{"formula": "InGa5P6", "sg": "Pmm2, orthorhombic", "case": "point defect V_P^{0} (site 1 of 4), 24-atom supercell, referenced to the pure elements", "xc": "HSE06", "remark": "doubtful: it includes the strain energy of another functional's geometry", "energy of formation [eV]": 3.9}
{"formula": "Hf4NbC5", "sg": "C2/m, monoclinic", "case": "point defect V_Hf^{0} (site 1 of 2), 30-atom supercell, referenced to the pure elements", "xc": "r²SCAN", "energy of formation [eV]": 9.6}
{"formula": "Ge5Si11", "sg": "Cm, monoclinic", "case": "point defect V_Ge^{0} (site 4 of 5), 32-atom supercell, Ge-rich conditions", "xc": "PBEsol", "remark": "doubtful: a label or description may not fit the structure that was computed", "energy of formation [eV]": 2.7}
{"formula": "TiCoAgAl", "sg": "P4mm, tetragonal", "case": "point defect Al_Ag^{0}, 32-atom supercell, referenced to the pure elements", "xc": "r²SCAN", "remark": "doubtful: the cells may be in different spin or electronic states, so their differences needn't come from the stated change", "energy of formation [eV]": -1.3}
{"formula": "HfZr3S4Se4", "sg": "P1, triclinic", "case": "point defect V_Se^{0} (site 4 of 4), 24-atom supercell, referenced to the pure elements", "xc": "r²SCAN", "remark": "doubtful: it includes the strain energy of another functional's geometry", "energy of formation [eV]": 3.6}
{"formula": "Ni2AuZn", "sg": "P4/mmm", "case": "neutral Au vacancy, 32-atom cell, from the pure elements", "xc": "PET-OMat-S (machine-learned potential)", "energy of formation [eV]": 1.8}
{"formula": "ZrTiN2", "sg": "P-3m1, trigonal", "case": "point defect V_Ti^{0}, 32-atom supercell, referenced to the pure elements", "xc": "r²SCAN", "energy of formation [eV]": 4.5}
{"formula": "Ca2VO3", "sg": "Immm, orthorhombic", "case": "point defect v_Ca^{0}, 36-atom supercell, referenced to the pure elements", "xc": "HSE06", "energy of formation [eV]": 3.0}